DFT results

With r²SCAN, we obtain for Cs$_{2}$K$_{2}$Ge$_{4}$Ta$_{2}$O$_{15}$ [C2] a density of 4.87 g/cm^3, a decomposition energy (negative if stable) of 43 meV per atom and an atomization energy per atom of 5.36 eV atom⁻¹. Calculations on B1 ZrN with r²SCAN yield a density of 7.25 g/cm^3, an atomization energy per atom of 7.18 eV atom⁻¹ and a D(E$_{F}$) of 0.32 per eV per atom. Experiment gives it a density of 7.32 g/cm³ (cubic, 293 K) and a cohesive energy of 7.48 eV per atom (NaCl type). With r2SCAN+U, we obtain for CaCr$_{2}$O$_{4}$ [Pnma] a density of 4.82 g/cm^3 and a decomposition energy (negative if stable) of -71 meV per atom. As measured, it has a density of 4.87 g/cm³ (β). Calculations on LiZn7Ti8N16 [P1] with r²SCAN yield a density of 4.65 g/cm^3, a decomposition energy (negative if stable) of 67 meV per atom, an atomization energy per atom of 4.96 eV atom⁻¹ and a D(E$_{F}$) of 0.31 per eV per atom. With r²SCAN, we obtain for MoGe$_{2}$ [P6$_{2}$22] a density of 8.88 g/cm^3, an atomization energy per atom of 4.54 eV atom⁻¹ and a D(E$_{F}$) of 0.165 per eV per atom. In the lab, MoGe2 (β, MoSi2 type, I4/mmm) shows a density of 8.91 g/cm³ (X-ray). With r²SCAN, we obtain for KTi13Ta3C11O8 [P3m1] a density of 5.36 g/cm^3, a decomposition energy (negative if stable) of 93 meV per atom, an atomization energy per atom of 7.03 eV atom⁻¹ and a D(E$_{F}$) of 0.27 per eV per atom. Calculations on CaLaHgAuO$_{4}$ [P2/m] with r²SCAN yield a density of 7.27 g/cm^3, a decomposition energy (negative if stable) of 23 meV per atom and an atomization energy per atom of 4.81 eV atom⁻¹. With r2SCAN+rVV10, we obtain for Rb$_{2}$MgS$_{2}$ [Ibam] a density of 2.91 g/cm^3, a decomposition energy (negative if stable) of -36 meV per atom and an atomization energy per atom of 3.44 eV atom⁻¹. Calculations on ZnBeS$_{2}$ [F-43m] with r²SCAN yield a density of 3.38 g/cm^3, a decomposition energy (negative if stable) of 51 meV per atom and an atomization energy per atom of 3.85 eV atom⁻¹. Calculations on AlGe$_{2}$AsO$_{8}$ [Cmmm] with r2SCAN+rVV10 yield a density of 5.72 g/cm^3 and an atomization energy per atom of 5.21 eV atom⁻¹. Calculations on Sc$_{7}$IrMo$_{8}$O$_{32}$ [P1] with r2SCAN+U yield a density of 5.34 g/cm^3 and a decomposition energy (negative if stable) of 48 meV per atom. With r²SCAN, we obtain for Bi3SnTa3WO16 [C2] a density of 8.64 g/cm^3, a decomposition energy (negative if stable) of 12 meV per atom and an atomization energy per atom of 5.97 eV atom⁻¹. Calculations on Bi$_{3}$SbTeSe$_{3}$S$_{4}$ [Cm] with vdW-DF-cx yield a density of 6.58 g/cm^3. With r²SCAN, we obtain for Ir$_{5}$Si$_{4}$ [P2/m] a density of 13.17 g/cm^3, a decomposition energy (negative if stable) of 144 meV per atom, an atomization energy per atom of 6.59 eV atom⁻¹ and a D(E$_{F}$) of 0.32 per eV per atom. With r²SCAN, we obtain for NaSr3Hf2Ta3N10 [P1] a density of 8.30 g/cm^3 and an atomization energy per atom of 6.18 eV atom⁻¹. With r²SCAN, we obtain for Ti4Ni5Sb5 [I-4] a density of 7.21 g/cm^3, a decomposition energy (negative if stable) of -3 meV per atom, an atomization energy per atom of 4.52 eV atom⁻¹ and a D(E$_{F}$) of 0.38 per eV per atom. Calculations on RhTi$_{3}$Te$_{5}$ [P6$_{3}$mc] with r2SCAN+rVV10 yield a density of 6.92 g/cm^3, a decomposition energy (negative if stable) of 135 meV per atom, an atomization energy per atom of 4.37 eV atom⁻¹ and a D(E$_{F}$) of 0.35 per eV per atom. Calculations on La3SbN [R-3m] with r²SCAN yield a density of 6.98 g/cm^3, a decomposition energy (negative if stable) of 37 meV per atom, an atomization energy per atom of 5.06 eV atom⁻¹ and a D(E$_{F}$) of 0.71 per eV per atom. Calculations on InTe [C2/m] with r2SCAN+rVV10 yield a density of 5.67 g/cm^3, a decomposition energy (negative if stable) of 6 meV per atom and an atomization energy per atom of 3.01 eV atom⁻¹. As measured, InTe (I4/mcm) has a density of 6.29 g/cm³ (298 K). With r²SCAN, we obtain for TiIrGe [Pnma] a density of 11.37 g/cm^3, a decomposition energy (negative if stable) of -74 meV per atom, an atomization energy per atom of 6.01 eV atom⁻¹ and a D(E$_{F}$) of 0.77 per eV per atom. Calculations on Ni$_{24}$Ir$_{5}$ [I-43m] with r²SCAN yield a density of 12.02 g/cm^3, a decomposition energy (negative if stable) of 77 meV per atom, an atomization energy per atom of 5.01 eV atom⁻¹ and a D(E$_{F}$) of 0.90 per eV per atom. With r2SCAN+rVV10, we obtain for columbite-type SnO$_{2}$ a density of 7.08 g/cm^3, a decomposition energy (negative if stable) of 14 meV per atom and an atomization energy per atom of 4.99 eV atom⁻¹. In experiments on SnO2 (P42/mnm), the cohesive energy is 1381.1 kJ/mol (atomisation enthalpy at 298 K). In experiments on SnO2 (cassiterite, P42/mnm), the density is 6.95 g/cm³ (single crystal). With r²SCAN, we obtain for MoOsB$_{4}$ [Pmmn] a density of 9.94 g/cm^3, a decomposition energy (negative if stable) of 9 meV per atom, an atomization energy per atom of 6.79 eV atom⁻¹ and a D(E$_{F}$) of 0.18 per eV per atom. With r²SCAN, we obtain for Li$_{2}$Pt$_{3}$P [P4$_{3}$32] a density of 11.60 g/cm^3, a decomposition energy (negative if stable) of -85 meV per atom, an atomization energy per atom of 4.68 eV atom⁻¹ and a D(E$_{F}$) of 0.22 per eV per atom. With r²SCAN, we obtain for Li$_{2}$Sr$_{3}$B$_{26}$ [Pbam] a density of 3.06 g/cm^3, a decomposition energy (negative if stable) of 46 meV per atom and an atomization energy per atom of 5.85 eV atom⁻¹. With r²SCAN, we obtain for Ba2TiTaO6 [Fm-3m] a density of 7.47 g/cm^3, a decomposition energy (negative if stable) of -7 meV per atom, an atomization energy per atom of 6.70 eV atom⁻¹ and a D(E$_{F}$) of 0.24 per eV per atom. Calculations on rock-salt YS [Fm-3m] with r²SCAN yield a density of 4.76 g/cm^3, an atomization energy per atom of 5.80 eV atom⁻¹ and a D(E$_{F}$) of 0.448 per eV per atom. Experimentally, it has a density of 4.92 g/cm³ (cubic). With r²SCAN, we obtain for Ba$_{2}$Sr$_{2}$HfZr$_{3}$O$_{12}$ [P2$_{1}$/c] a density of 6.34 g/cm^3, a decomposition energy (negative if stable) of 8 meV per atom and an atomization energy per atom of 6.86 eV atom⁻¹. Calculations on Ti$_{2}$Se$_{3}$S$_{3}$ [Pm] with r²SCAN yield a density of 4.28 g/cm^3, a decomposition energy (negative if stable) of 49 meV per atom and an atomization energy per atom of 4.26 eV atom⁻¹. With r²SCAN, we obtain for CaSc4Al6O16 [C2/m] a density of 3.39 g/cm^3, a decomposition energy (negative if stable) of 41 meV per atom and an atomization energy per atom of 6.63 eV atom⁻¹. With r²SCAN, we obtain for Tl9GaTi3O12 [Pm] a density of 7.70 g/cm^3, a decomposition energy (negative if stable) of 22 meV per atom and an atomization energy per atom of 4.59 eV atom⁻¹. Calculations on Lu8Zr7N6 [R-3m] with r²SCAN yield a density of 9.17 g/cm^3, a decomposition energy (negative if stable) of 47 meV per atom, an atomization energy per atom of 6.05 eV atom⁻¹ and a D(E$_{F}$) of 0.33 per eV per atom.